Formula; Case; Theory; Remark; Result
cleavage of N₂O* into NO* and N* on the (0001) face of ruthenium predosed with 1.9 chd per square nanometre; 1.59 nm² cell, chd: 1,3-cyclohexadiene; RPBE//rev-vdW-DF2; -; "activation barrier relative to the adsorbed reactant 0.17 eV; reverse barrier referenced to the products adsorbed separately 2.06 eV; apparent activation energy relative to the gas-phase reactant -0.21 eV"
reaction Al(Me-amd)I2* → AlI2* + Me-amd* on Al/Cu-terminated θ-CuAl2(101); Me-amd: N,N'-dimethylacetamidinate; optB88-vdW//rev-vdW-DF2; "the same calculation in rev-vdW-DF2 missed its lab check; the top lies below the separated reactants or products"; "activation barrier relative to the adsorbed reactant 0.29 eV; apparent activation energy relative to the gas-phase reactant -1.53 eV"
reaction Rh(cod)(Cp)* → Rh(cod)* + (Cp)* on Rh(211) precovered with 7.9 NH per nm²; 1.78 nm² cell, cod: 1,5-cyclooctadiene; r2SCAN+rVV10//rev-vdW-DF2; "the same calculation in rev-vdW-DF2 missed its lab check on clean surfaces' barriers; the slab's lower magnetic state isn't used"; "activation barrier relative to the adsorbed reactant 1.94 eV; apparent activation energy relative to the gas-phase reactant 0.66 eV"
the reaction Ir(acac)(CO)2* → Ir(CH3C(O)CC(CH3)O)(CO)2* + H* on Ir(111) precovered with 3.7 NH per nm²; 1.61 nm² cell, acac: acetylacetonate; r2SCAN+rVV10//rev-vdW-DF2; "the same calculation in rev-vdW-DF2 missed its lab check on clean surfaces' barriers; the layer has a lower arrangement that the search missed; the barrier may be far too high, as the path may not begin at the reactant's lowest pose; the search may have missed a lower arrangement of the layer"; "activation barrier relative to the adsorbed reactant 1.00 eV; apparent activation energy relative to the gas-phase reactant -2.19 eV; transition-state destabilization relative to the clean surface, both energies referenced to the gas (positive = less stable) 0.39 eV"
the reaction Ru(acac)3* → Ru(acac)2* + acac* on Al-terminated RuAl(100) precovered with 22.3 Ru per nm²; 1.61 nm² cell, acac: acetylacetonate; rev-vdW-DF2; "this method missed its lab check on clean surfaces' barriers; the barrier may be too high, as the path starts above the reactants' lowest state; the search may have missed a lower arrangement of the layer; only an estimate, as no saddle converged"; "activation barrier relative to the adsorbed reactant 0.49 eV; apparent activation energy relative to the gas-phase reactant -6.81 eV"
reaction Mo(CO)* → Mo* + CO* on Mo/Si-terminated tetragonal MoSi2(110); -; rev-vdW-DF2; this method missed its lab check; activation barrier relative to the adsorbed reactant 0.05 eV